Calculated properties

## 4H-carborundum, Si-site Mg next to Si-site Sc, 4H polytype, charge 0, spin 3/2, on the hexagonal site of Si and the quasi-cubic site of Si, about Cs symmetry, nucleus: Sc with 4 C at 2.10 to 2.15 Å, part of the defect, 2.1 Å from the atom with the most spin
PBEsol on HSE06 geometries results
remark: transition-metal guests' couplings missed their lab check; the ground state is unsure
Fermi contact hyperfine coupling of ⁴⁵Sc: -0.76 MHz
anisotropic hyperfine constant b of ⁴⁵Sc (A∥ = a + 2b): 6.95 MHz

## w-aluminium nitride, Al-site Li next to Al-site Sc, charge 0, spin 1, about Cs symmetry, nucleus: Sc with 5 N at 2.02 to 2.88 Å, part of the defect, 4.42 Å from the atom with the most spin
HSE results
remark: transition-metal guests' couplings missed their lab check
Fermi contact hyperfine coupling of ⁴⁵Sc: 1.42 MHz
anisotropic hyperfine constant b of ⁴⁵Sc (A∥ = a + 2b): 1.87 MHz

## B1 magnesia, Mg-site B next to Mg-site Sc, charge -1, spin 1/2, about Cs symmetry, nucleus: Sc with 6 O at 2.05 to 2.41 Å and 1 B at 2.38 Å, part of the defect, 2.38 Å from the atom with the most spin
r2SCAN on HSE06 geometries results
remark: transition-metal guests' couplings missed their lab check
Fermi contact hyperfine coupling of ⁴⁵Sc: -5.38 MHz
anisotropic hyperfine constant b of ⁴⁵Sc (A∥ = a + 2b): 9.15 MHz